| compound | symmetry | case | expt. | method | remark | result |
|---|---|---|---|---|---|---|
| Ag$_{2}$FeGeS$_{4}$ | Pmn2$_{1}$ | - | - | DFT-r2SCAN | - | shear modulus 18 GPa; Young's modulus of elasticity 50 GPa |
| BiWSbO$_{6}$ | C2 | - | - | DFT-HSE06 | - | calculated direct band gap 3.61 eV; crystal density 7.84 g/cm³; formation energy with respect to competing phases 12 meV per atom |
| La$_{2}$Hf$_{2}$O$_{5}$S$_{2}$ | I4/mmm | - | - | DFT-r2SCAN | - | crystal density 6.62 g/cm³; formation energy with respect to competing phases -11 meV per atom; cohesive energy per atom 7.15 eV/atom |
| dolomite-type SrSn(BO3)2 | R-3 | - | - | Boltzmann equation in the hybrid HSE06 | - | off-diagonal fraction κ$_{OD}$/κ$_{L}$ at 300 K from phonon Boltzmann transport at the HSE06 level 2.81 %; κ$_{L}$,max/κ$_{L}$,min at 300 K (HSE06, BTE) 1.66; lowest principal lattice thermal conductivity κ$_{lat}$ at T = 300 K with the HSE06 hybrid functional 5.39 W m⁻¹ K⁻¹; mean relative phonon linewidth at 300 K (BTE, HSE06) 1.39 %; mean phonon thermal conductivity at 300 K from Boltzmann transport with the HSE06 hybrid functional 7.76 W m⁻¹ K⁻¹ |
| α-mercury sulfide(10$\bar{1}$0) surface | - | - | HgS (phase not stated): ionisation energy 5.9 eV (photoelectric threshold) | r2SCAN+rVV10 | - | IP 6.02 eV |
| Li2MnV(PO4)2 | P21/m | temperature: 300, mass of: Li, mass: 1.0 | - | Boltzmann equation in r2SCAN, with Li's mass set to 1 | without scattering by spins | orientation-averaged phonon thermal conductivity at 300 K from the Boltzmann transport equation using r²SCAN and a modified mass for one element 4.68 W m⁻¹ K⁻¹; largest principal value of the r2SCAN BTE lattice thermal conductivity tensor at 300 K with the mass of one element artificially altered 5.28 W m⁻¹ K⁻¹; lattice thermal conductivity along the least conductive direction at 300 K (BTE, r2SCAN, one element's atomic mass modified) 3.83 W m⁻¹ K⁻¹; κ$_{L}$,max/κ$_{L}$,min at 300 K (r²SCAN, BTE, mass of one element modified) 1.38; isotopically pure average lattice thermal conductivity at 300 K (r2SCAN, BTE, one element's mass changed) 4.68 W m⁻¹ K⁻¹; κ$_{ph}$,a (300 K, r2SCAN BTE, modified mass for one atomic species) 4.92 W m⁻¹ K⁻¹ |
| BaZnSb$_{2}$(410) surface | Pnma | - | - | DFT-r2SCAN | - | γ$_{surf}$ 0.44 J/m² |
| sodalite-type tetracalcium trialuminate | - | - | - | Boltzmann equation in r2SCAN | - | average phonon linewidth-to-frequency ratio at 300 K from the Boltzmann transport equation with r2SCAN 1.45 % |